| crystal | symmetry | functional | result |
|---|---|---|---|
| Al2AuSc | Cmcm, no. 63 | DFT-r2SCAN | formation energy -0.67 eV per atom |
| ZnLi6Ge2 | P3m1, no. 156 | DFT-r2SCAN | volume 14.6 Å³ per atom |